First-principles data

compound & space group & case & experiment & theory & remark & result \\
\hline
SrGeSe$_3$ & C2/m & - & - & r2SCAN and r2SCAN+rVV10 & - & electronic permittivity 6.37; ionic permittivity 5.80; refractive index 2.52; birefringence 0.303; reflectance below the gap 0.187; electronic polarisability 21.1 Å³ per formula unit \\
Pt$_5$MgP & P4/mmm & - & - & PBEsol + spin-orbit coupling & - & resistivity at 300 K (a) 19 μΩ cm; resistivity at 300 K (c) 22 μΩ cm \\
gamma-iron(III) oxide-hydroxide & Cmc2$_1$ & - & refractive index 1.94 (lepidocrocite, γ, at 589 nm, least principal value); FeO(OH) (goethite, Pnma): size of the birefringence 0.14 (at 589 nm, gamma minus alpha) & hybrid DFT (HSE06) & - & electronic permittivity 4.37; refractive index 2.09; birefringence 0.392; reflectance below the gap 0.124; electronic polarisability 4.65 Å³ per formula unit \\
LaCuTeSe & P21/c & - & - & r2SCAN+rVV10 and r2SCAN & - & strongest infrared line 157 cm-1; strongest infrared line's intensity 155 km/mol; total infrared intensity 912 km/mol; highest polar longitudinal frequency 209 cm-1 \\
russellite BWO & - & - & - & DFT (r2SCAN) & - & strongest Raman line 801 cm-1; strongest Raman line percent of area 13; strongest Raman line efficiency 510 ×10⁻⁹ per cm per sr; total Raman efficiency 3900 ×10⁻⁹ per cm per sr; mean electronic permittivity 5.68 \\
BiGdO$_3$ & Cm & - & - & DFT (r2SCAN) & - & spontaneous polarisation 101 μC/cm²; switching barrier upper bound 214 meV/atom; ideal switching field upper bound 35.6 MV/cm; non-polar reference's energy above the crystal 214 meV/atom \\
MgS & R3m & at 300 K & - & DFT (r2SCAN) & - & lattice thermal conductivity 34 W/(m K); isotopically pure lattice thermal conductivity 36 W/(m K); lattice thermal conductivity in 100 nm grains 18 W/(m K); lattice thermal diffusivity 21 mm²/s; isochoric heat capacity 1.60 MJ/(m³ K); heat capacity weighted anharmonic linewidth percent of frequency 0.63 \\
molybdic oxide (MoO$_3$) & Pc & conduction electrons & - & HSE06 + spin-orbit coupling & - & Seebeck coefficient at 900 K (doping 1e+18 per cm³) -658 μV/K; Seebeck coefficient at 900 K (doping 1e+19 per cm³) -459 μV/K; Seebeck coefficient at 900 K (doping 1e+20 per cm³) -261 μV/K; Seebeck coefficient at 900 K (doping 1e+21 per cm³) -75 μV/K \\
Cu2MnSiS4 & I-42m & - & - & DFT (r2SCAN) & - & isochoric specific heat at 298 K 0.517 J/(g K) \\
C$_4$H$_7$KO$_6$ & Cc & - & - & DFT (r2SCAN) & - & powder d 0.59 pm/V; largest d with pump and harmonic polarised alike 1.22 pm/V; Miller ratio 0.243 pm/V \\
TiAg$_2$CaS$_4$ & I$\bar{4}$2m & - & - & DFT (r2SCAN) & without LO-TO splitting & top optical phonon 411 cm-1 \\
GaCuTeSe & Cc & - & - & r2SCAN+rVV10 & - & vibrational free energy (50 K) 26 meV/atom; vibrational free energy (100 K) 21 meV/atom; vibrational free energy (200 K) -2 meV/atom; vibrational free energy (298 K) -36 meV/atom; vibrational free energy (600 K) -184 meV/atom; vibrational free energy (1000 K) -440 meV/atom \\